Simulation summary

At the r²SCAN+rVV10 level, orthorhombic Mg2PbAs2 (space group Pnma, orthorhombic) shows a bulk modulus of 37 GPa.

According to r2SCAN meta-GGA, trigonal NaLi2In3Se3S3 (space group P31m, trigonal) has a bulk modulus of 48 GPa.

At the r²SCAN+rVV10 level, rhombohedral MgSb2I2 (space group R-3m, rhombohedral) shows a bulk modulus of 19 GPa.

At the r²SCAN+rVV10 level, CdTiSnSe4Br2 (space group P3m1) shows a bulk modulus of 30 GPa.

According to r2SCAN meta-GGA, hexagonal ScRuGe (space group P-62m, hexagonal) has a bulk modulus of 160 GPa.

According to r2SCAN meta-GGA, tetragonal Zr2TiIr3Bi3 (space group I-4m2, tetragonal) has a bulk modulus of 147 GPa.

According to r²SCAN+rVV10, tetragonal SrCuPF (space group P4/nmm, tetragonal) has a bulk modulus of 78 GPa.

At the r²SCAN+U level, triclinic Ti2TaNbO8 (space group P1, triclinic) shows a bulk modulus of 199 GPa.

According to r²SCAN+D4, TaSi2P4 (space group R3m) has a bulk modulus of 53 GPa.

At the r²SCAN+rVV10 level, hexagonal Sc2BiTe (space group P-6m2, hexagonal) shows a bulk modulus of 67 GPa.

At the r2SCAN meta-GGA level, monoclinic NbV5O15 (space group Cm, monoclinic) shows a bulk modulus of 57 GPa.

At the r2SCAN meta-GGA level, trigonal NaTiWCo2As3 (space group P3m1, trigonal) shows a bulk modulus of 86 GPa.